[HISS] near-interfacial W-on-In defect (H added) in Al₂O₃ (amorphous) on In₂O₃(001) (bixbyite), in bixbyite In₂O₃, 0.9 Å from interface 1 (remark: one site in one model; shallow levels aren't counted; the passivant doesn't stay bonded at the defect; its depth differs with its charge): equilibrium charge state (E_F at the VBM of bixbyite-phase In₂O₃) = 4 e, thermodynamically stable charge state q at E_F = E_c of bixbyite In₂O₃ = 3 e